| compound | symmetry | case | functional | remark | result | experiment |
|---|---|---|---|---|---|---|
| NiCl2 | P63mc | sheet, 2 layers | HISS | - | electron affinity 3.7 eV | - |
| Pd5Cu4 | I4/mmm | (110) surface, 17.0 Å film | PET-OMat-S (machine-learned potential) | - | surface formation energy 1.5 J m⁻² | - |
| FeHfZn4 | #216 | Ta_Hf, on 1 of 4 sublattice sites | AM05 | doubtful: the moment doesn't fit the electron count, so bands are partly filled on this k-mesh | total magnetic moment per cell 1.836 μ_B; maximum atom-resolved spin moment 1.269 μ_B | - |
| AuCa3Ge2In3 | #157 | neutral Vac_Ge, relative to the pure elements, supercell of 27 atoms | MS1 | doubtful: it includes the strain energy of another functional's geometry | formation energy E_f 1.2 eV | - |
| Ni5O8(100) surface | #12 | 13.5 Å thick layer | DFT (PBEsol) | not the ground state | surface formation energy 0.6 J m⁻² | - |
| delafossite ScCuO2 | R-3m | (11-20) surface, 9.6 Å film | vdW-DF3-opt2 | doubtful: it includes the strain energy of another functional's geometry | surface formation energy 1.2 J m⁻² | - |
| Cu5Sc | #216 | neutral Vac_Cu (16-fold site), supercell of 48 atoms, under copper-rich conditions | HSE06 hybrid DFT | doubtful: it includes the strain energy of another functional's geometry | formation energy E_f 1.3 eV | - |
| AlAs3BGa | #44 | - | HSE06 hybrid DFT | - | theoretical band gap 1.4 eV | - |
| InNp2Rh2 | #127 | - | HISS | - | density of states N(E) averaged over approximately EF ± 0.2 eV 0.407 states/eV per atom; degree of spin polarisation around EF 0.48 %; maximum atom-resolved spin moment 3.131 μ_B | - |
| CrFrK2O4(100) surface | #121 | 12.7 Å thick layer | r2SCAN meta-GGA | doubtful: the gap is so narrow that the bands may be crossed or inverted | theoretical band gap 0.1 eV | - |
| wurtzite BP | #186 | - | DFT (PBEsol) | - | theoretical band gap 0.8 eV | BP (adamantine, F-43m): band gap = 2.0 eV (300 K) |
| L12 MnPt3(311) surface | - | 4.7 Å thick layer | r2SCAN meta-GGA | - | density of states N(E) averaged over approximately EF ± 0.2 eV 0.912 states/eV per atom; degree of spin polarisation around EF 23.10 %; maximum atom-resolved spin moment 4.144 μ_B | - |
| HgO2Sr | - | film, in (11-20) orientation,, around 12 Å in thickness | HSE06 hybrid DFT | - | ionization energy 5.3 eV | - |
| orthorhombic Se2Si | - | Ru_Si, on 1 of 12 sublattice sites | HSE06+D3(BJ) | - | substitution energy E_sub 2.2 eV | - |
| K2O4Rb2Rh | #12 | Pt_Rh, on 1 of 4 sublattice sites | r2SCAN0 | - | theoretical gap between the highest occupied and lowest unoccupied levels 2.208 eV; total magnetic moment per cell 11 μ_B; maximum atom-resolved spin moment 1.597 μ_B | - |
| MoSSe3W | #11 | nanosheet, 2-layer-thick film | HSE06@PBE | - | theoretical band gap 1.7 eV | - |
| As5Ga5InP | #6 | neutral Vac_Ga (site 3 of 5), relative to the pure elements, supercell of 24 atoms | HSE06 hybrid DFT | doubtful: it includes the strain energy of another functional's geometry | formation energy E_f 4.4 eV | - |
| LaNiP2Sc | #186 | neutral Vac_Ni, relative to the pure elements, supercell of 30 atoms | r2SCAN meta-GGA | - | formation energy E_f 1.0 eV | - |
| BaMg2As2 | I4/mmm | (100) surface, 4.3 Å film | DFT (PBEsol) | - | ionization energy 3.7 eV | - |
| Ca4H12Rh3 | #229 | O_H (1-fold site), on 1 of 24 sublattice sites | DFT (PBEsol) | doubtful | substitution energy E_sub -3.4 eV | - |
| Br6GeScTl(11-20) surface | #149 | 7.0 Å thick layer | DFT (PBEsol) | - | electron affinity 3.8 eV | - |
| RuAgCu2 | P3m1 | (11-20) surface, 5.3 Å film | r2SCAN meta-GGA | doubtful | work function 4.4 eV | - |
| Cd2SSe3TeZn3 | #6 | - | Stillinger-Weber (force field) | - | volume per atom 25 Å³ per atom | - |
| NiO2 | #186 | nanosheet, 1 layer thick | optPBE-vdW | - | energy of cleavage 0.4 J m⁻² | - |